According to r²SCAN, AlB3O6 [Imm2] has a volume of 14.3 Å³ per atom.